HSE06 on r²SCAN geometries run on amorphous In-Ga oxide (In:Ga = 3:1), In atom (with a share of the trapped electrons; neighbours O at 2.03, 2.15, 2.21, 2.34 and 2.48 Å; nearest metal In at 2.91 Å; 2.78 Å from the defect) at interstitial H (charge -1; as a hydroxyl; nearest metals In at 2.4 Å, In at 2.6 Å, In at 2.8 Å, In at 2.8 Å and In at 3.5 Å) (remark: such values missed their lab check, which had only other elements; a learned potential made the glass; it may ionize in a larger cell; metals trap two of the electrons, and in HSE06 such forms are almost never as stable as charge +1; includes a lasting rearrangement of the glass) finished: C_Q(¹¹⁵In) = -209 MHz, asymmetry parameter η of the electric field gradient tensor = 0.10
HSE06 on r²SCAN geometries run on amorphous In-Zn-O with In:Zn = 1:1, In atom (bonded to 5 O; to 6 O without the defect; 2.68 Å from the defect) at an O vacancy (charge +2; the missing O was bonded to 3 In and 1 Zn; nearest metals Zn at 1.8 Å, In at 2.5 Å, In at 2.7 Å, In at 2.7 Å and Zn at 3.0 Å) (remark: such values missed their lab check, which had only other elements; a learned potential made the glass; includes a lasting rearrangement of the glass) finished: C_Q(¹¹⁵In) = -201 MHz
LAK on r²SCAN geometries run on amorphous In2O3 (a-In2O3), In atom (bonded to 6 O; 2.99 Å from the defect) at interstitial H (charge +1; as a hydroxyl; nearest metals In at 2.4 Å, In at 2.6 Å, In at 2.7 Å, In at 2.9 Å and In at 3.0 Å) (remark: such values missed their lab check, which had only other elements; a learned potential made the glass) finished: C_Q(¹¹⁵In) = 227 MHz
LAK on r²SCAN geometries run on amorphous In-Ga-Zn-O (In:Ga:Zn = 4:1:1), In atom (bonded to 5 O; 2.80 Å from the defect) at interstitial H (charge +1; as a hydroxyl; nearest metals Ga at 2.7 Å, Ga at 2.7 Å, In at 2.8 Å, In at 2.8 Å and In at 3.0 Å) (remark: such values missed their lab check, which had only other elements; a learned potential made the glass) finished: C_Q(¹¹⁵In) = 160 MHz
LAK on r²SCAN geometries run on amorphous In-Ga-Zn-O (In:Ga:Zn = 3:1:1), In atom (bonded to 5 O; to 6 O without the defect; 2.17 Å from the defect) at an O vacancy (charge +2; the missing O was bonded to 2 In and 2 Zn; nearest metals In at 2.0 Å, In at 2.2 Å, Zn at 2.6 Å, Zn at 2.9 Å and Zn at 3.1 Å) (remark: such values missed their lab check, which had only other elements; a learned potential made the glass; includes a lasting rearrangement of the glass) finished: C_Q(¹¹⁵In) = 104 MHz
HSE06 on r²SCAN geometries run on amorphous In-Zn-O with In:Zn = 2:1, In atom (bonded to 5 O; 3.91 Å from the defect) at interstitial H (charge -1; as H on metal; nearest metals Zn at 1.7 Å, In at 1.9 Å, Zn at 2.8 Å, Zn at 3.0 Å and Zn at 3.4 Å) (remark: such values missed their lab check, which had only other elements; a learned potential made the glass; usually not the lowest form at this charge; includes a lasting rearrangement of the glass) finished: C_Q(¹¹⁵In) = 259 MHz
r2SCAN meta-GGA run on amorphous In-Ga-Zn-O (In:Ga:Zn = 3:2:1), In atom (bonded to 6 O; 3.15 Å from the defect) at interstitial H (charge +1; as a hydroxyl; nearest metals Ga at 2.4 Å, In at 2.6 Å, Ga at 2.7 Å, Ga at 2.7 Å and In at 3.2 Å) (remark: such values missed their lab check, which had only other elements; a learned potential made the glass) finished: C_Q(¹¹⁵In) = 216 MHz, asymmetry parameter η of the electric field gradient tensor = 0.87
LAK on r²SCAN geometries run on amorphous In-Ga-O with In:Ga = 2:1, In atom (with a share of the trapped electrons; neighbours O at 2.14, 2.20, 2.20 and 2.25 Å; nearest metal In at 3.13 Å; 1.84 Å from the defect) at an O vacancy (charge 0; the missing O was bonded to 4 In; nearest metals In at 1.8 Å, In at 1.9 Å, In at 2.4 Å, In at 2.5 Å and Ga at 3.5 Å) (remark: such values missed their lab check, which had only other elements; a learned potential made the glass) finished: C_Q(¹¹⁵In) = 171 MHz, asymmetry parameter η of the electric field gradient tensor = 0.83
r²SCAN with semicore states run on amorphous In-Ga-Zn-O (In:Ga:Zn = 2:3:1), In atom (bonded to 6 O at 2.10 to 2.30 Å), defect-free, quenched sample 5 (remark: such values missed their lab check, which had only other elements; a learned potential made the glass) finished: C_Q(¹¹⁵In) = 248 MHz
LAK on r²SCAN geometries run on amorphous In-Ga-Zn-O (In:Ga:Zn = 5:1:3), In atom (bonded to 5 O; 2.30 Å from the defect) at an O vacancy (charge +2; the missing O was bonded to 2 In and 2 Zn; nearest metals In at 2.3 Å, In at 2.5 Å, Zn at 2.5 Å, Zn at 2.7 Å and Zn at 2.8 Å) (remark: such values missed their lab check, which had only other elements; a learned potential made the glass; includes a lasting rearrangement of the glass; the sign means little, as η is near 1) finished: C_Q(¹¹⁵In) = 185 MHz
r²SCAN with semicore states run on amorphous In-Zn-O with In:Zn = 5:1, In atom (bonded to 6 O at 2.06 to 2.46 Å), defect-free, quenched sample 3 (remark: such values missed their lab check, which had only other elements; a learned potential made the glass) finished: C_Q(¹¹⁵In) = 315 MHz
r2SCAN meta-GGA run on amorphous In-Ga-Zn-O (In:Ga:Zn = 3:1:2), In atom (bonded to 6 O; 3.93 Å from the defect) (the lower in coupling of 2 such) at an O vacancy with one H 2.8 Å away (charge -1; as H on metal; the missing O was bonded to 2 In, 1 Ga and 1 Zn; the metals nearest to the vacant site are In at 1.5 Å, In at 2.1 Å, Zn at 2.2 Å, Ga at 2.2 Å and Ga at 3.4 Å) (remark: such values missed their lab check, which had only other elements; a learned potential made the glass; metals trap two of the electrons, and in HSE06 such forms are almost never as stable as charge +1) finished: C_Q(¹¹⁵In) = 237 MHz, asymmetry parameter η of the electric field gradient tensor = 0.42
r2SCAN meta-GGA run on amorphous In-Zn-O with In:Zn = 1:2, In atom (bonded to 5 O; 3.88 Å from the defect) at an O vacancy (charge 0; the missing O was bonded to 1 In and 3 Zn; nearest metals Zn at 1.5 Å, Zn at 1.7 Å, Zn at 1.8 Å, In at 2.8 Å and In at 2.9 Å) (remark: such values missed their lab check, which had only other elements; a learned potential made the glass) finished: C_Q(¹¹⁵In) = 161 MHz, asymmetry parameter η of the electric field gradient tensor = 0.66
LAK on r²SCAN geometries run on amorphous In-Ga-Zn oxide (In:Ga:Zn = 10:1:1), In atom (bonded to 5 O; to 6 O without the defect; 2.80 Å from the defect) at an O vacancy holding one H (charge -1; as H on metal; the missing O was bonded to 3 In and 1 Ga; nearest metals In at 1.8 Å, Ga at 1.9 Å, In at 2.4 Å, In at 2.8 Å and In at 3.4 Å) (remark: such values missed their lab check, which had only other elements; a learned potential made the glass; it may ionize in a larger cell; metals trap two of the electrons, and in HSE06 such forms are almost never as stable as charge +1) finished: C_Q(¹¹⁵In) = 308 MHz
LAK on r²SCAN geometries run on amorphous In-Ga-O with In:Ga = 1:2, In atom (bonded to 5 O at 2.07 to 2.39 Å), defect-free, quenched sample 4 (remark: such values missed their lab check, which had only other elements; a learned potential made the glass; the sign means little, as η is near 1) finished: C_Q(¹¹⁵In) = 130 MHz
LAK on r²SCAN geometries run on amorphous In-Ga-Zn oxide (In:Ga:Zn = 1:4:1), In atom (bonded to 6 O; 2.52 Å from the defect) at an O vacancy (charge +2; the missing O was bonded to 1 In and 3 Ga; nearest metals Ga at 2.1 Å, Ga at 2.2 Å, Ga at 2.3 Å, In at 2.5 Å and Ga at 3.1 Å) (remark: such values missed their lab check, which had only other elements; a learned potential made the glass; includes a lasting rearrangement of the glass) finished: C_Q(¹¹⁵In) = 192 MHz
HSE06 on r²SCAN geometries run on amorphous In-Ga-Zn-O (In:Ga:Zn = 1:3:6), In atom (bonded to 5 O; 3.57 Å from the defect) at an O vacancy holding one H (charge -1; as H on metal; the missing O was bonded to 3 In and 1 Zn; nearest metals In at 2.1 Å, Zn at 2.3 Å, In at 2.4 Å, In at 2.4 Å and In at 3.1 Å) (remark: such values missed their lab check, which had only other elements; a learned potential made the glass; it may ionize in a larger cell; metals trap two of the electrons, and in HSE06 such forms are almost never as stable as charge +1) finished: C_Q(¹¹⁵In) = -150 MHz
LAK on r²SCAN geometries run on amorphous In-Ga oxide (In:Ga = 1:1), In atom (bonded to 5 O; 3.93 Å from the defect) at an O vacancy with one H 4.3 Å away (charge -1; as H on metal; the missing O was bonded to 1 In and 2 Ga; the metals nearest to the vacant site are Ga at 1.6 Å, Ga at 1.7 Å, In at 1.8 Å, Ga at 2.7 Å and Ga at 4.2 Å) (remark: such values missed their lab check, which had only other elements; a learned potential made the glass; metals trap two of the electrons, and in HSE06 such forms are almost never as stable as charge +1; the sign means little, as η is near 1) finished: C_Q(¹¹⁵In) = 188 MHz
r²SCAN with semicore states run on amorphous In-Ga-Zn-O (In:Ga:Zn = 5:1:6), In atom (bonded to 5 O at 2.10 to 2.35 Å), defect-free, quenched sample 7 (remark: such values missed their lab check, which had only other elements; a learned potential made the glass) finished: C_Q(¹¹⁵In) = -238 MHz
HSE06 on r²SCAN geometries run on amorphous In-Ga-Zn-O (In:Ga:Zn = 1:2:1), In atom (bonded to 4 O; to 5 O without the defect; 2.75 Å from the defect) at an O vacancy (charge +2; the missing O was bonded to 1 In, 1 Ga and 1 Zn; nearest metals Zn at 2.5 Å, In at 2.8 Å, Ga at 2.9 Å, Ga at 3.2 Å and Zn at 3.3 Å) (remark: such values missed their lab check, which had only other elements; a learned potential made the glass) finished: C_Q(¹¹⁵In) = -284 MHz